At the rev-vdW-DF2 on r²SCAN+rVV10 geometries level, one Kr atom in a-SiCN:H with 21 at.% H (modeled as Si46N32C26H28) (lowest-energy site in one cell, centered 2.08 Å from the nearest atom of the pristine glass, shortest contact Kr–H 2.63 Å) (remark: not checked against measurements; the glass is a bond-switching model; bonds of the glass change) shows a gas insertion energy E_ins (w.r.t. the free gas, negative for binding) of -0.28 eV.

According to HSE06, the N_{i} defect in quartz (silicon(IV) oxide) [P3_221] (charge -2, spin 1/2, about C1 symmetry, nucleus: O with 2 Si at 1.58 to 1.74 Å, 2.57 Å from the atom with the most spin) (remark: this charge is never the stable one) has an isotropic ¹⁷O hyperfine constant A_iso of 2.14 MHz, an A_dip(¹⁷O) (A∥ = A_iso + 2A_dip) of -1.34 MHz, a nuclear quadrupole coupling constant of ¹⁷O of -4.86 MHz, a η_EFG of 0.54, a site spin magnetisation (Voronoi-cell integration) of 0.004 electrons and an atomic p spin population ρp (PAW sphere) of 0.004 electrons.

At the r²SCAN+rVV10 level, an F atom (bonded to Hf of the surface) of reacted XeF2 (split into Xe (with no bond to the surface) and 2 × F (on Hf)) on amorphous HfO2 with 6.7 OH groups/nm² (coverage = 0.84/nm2) (remark: one small patch, and a learned potential made the glass; other products may be lower) shows a F–Hf bond length to the surface of 1.96 Å and a height above the topmost non-hydrogen atom of the adsorbate-free surface of -1.5 Å.

According to PBEsol, O-substituted wurtzite AlN (anion-site fraction 12.5%) with compensating cation vacancies (cation-site fraction 4.17%) (Al46N42O6 cell at its equilibrium lattice parameters) (remark: the same calculation in r2SCAN+rVV10 missed its lab check) has a kt^2 of 7.2 %.

According to r²SCAN+rVV10, the band of the Si-H stretch of SiH2 bonded to two Si (the lower in wavenumber of 2 such; one mode per cell) at the reacting site before the step H* + H* → H2(g) (with one atom from each of two neighbouring top atoms that aren't dimerised (SiH-H and GeH-H); each site atom also has an outer H) on hydrogen-terminated Si(001) 2×1 surface (cell area 2.4 nm²) has a harmonic frequency of 2162 cm⁻¹, an anharmonic vibrational frequency in the Morse approximation of 2085 cm⁻¹ and a harmonic frequency ω of the deuterated analog (D for H) of 1550 cm⁻¹.

According to HSE06, V_O + 2 H near the a-Al2O3/a-InGaZnO4 interface (5.1 Å into the a-Al2O3 from interface 2) (remark: one site in one model; shallow levels aren't counted; the passivant doesn't stay bonded at the defect; includes a wider rearrangement of the stack) has an only stable charge state within the gap of amorphous InGaZnO4 of 4 e.

According to r2SCAN, an interstitial N2 molecule in amorphous In-Ga oxide (In:Ga = 2:1) (Fermi level at the conduction band minimum, against N2 gas) (remark: a learned potential made the glass; not checked against measurements; without dispersion) has a standard deviation of the formation energy across sites adjacent to voids in charge state 0 of 0.61 eV.

According to PBEsol, the Cu-doped Σ7 (321)[-111] symmetric tilt grain boundary of bcc Mo (boundary loaded with 1.08 solute atoms per nm²) (remark: the same calculation in r2SCAN missed its lab check) has a segregation energy at the most favorable segregation site, referenced to the lowest-energy bulk Mo site (negative means segregation is favorable) of -0.96 eV.

According to r²SCAN-D4//ωB97X-D3(BJ), the reaction C2F5Cl(g) + e⁻ → C2F5⁻(g) + Cl(g) (parent molecule: chloropentafluoroethane) (remark: not checked against measurements) has a 0 K thermochemical threshold energy of 1.86 eV.

According to r2SCAN, InP (F-43m) with a substitutional germanium concentration of 1.2×10²¹ cm⁻³ (6.25% of the indium sublattice) (regular array of uncharged dopant atoms, r2SCAN+rVV10-optimized cell of the undoped host, spin-orbit effects omitted) (remark: not checked against measurements; its carriers are neither clearly free nor bound) has an EV(doped) − EV(undoped) with the host cores aligned of -0.065 eV, a spectral weight retained by the valence band edge of 98 %, a germanium character of the valence band edge of 0.6 % and an exchange splitting of the valence band maximum (minority minus majority spin) of 0.005 eV.

At the HISS level, H_i defect in amorphous Ga-Zn oxide, cation ratio Ga:Zn = 2:1 (168-atom supercell, sample 6, EF at the CBM, referenced to ½H2) (remark: a learned potential made the glass; not checked against measurements) shows a defect formation energy at the lowest-energy site, q = +1 of 0.15 eV and a minimum E_form over sites (q = -1, non-hydride structures omitted at q = -1) of 0.04 eV.

According to r²SCAN+rVV10 with PBEsol's Born charges and ε∞, anatase TiO2 with 2 La for Ti and 2 interstitial Li in 8 formula units (lowest arrangement found, stress-free, space group P-1, the ideal anatase cell's axes a ≤ b, single domain at 0 K and fixed strain) (remark: this method missed its lab check; the anatase cell is partly reconstructed) has an average static permittivity ⟨εs⟩ of 41.7, an εs along a of 57.4, a total (electronic + ionic) dielectric constant along b of 38.6 and a zero-frequency relative permittivity for E ∥ c of 29.1.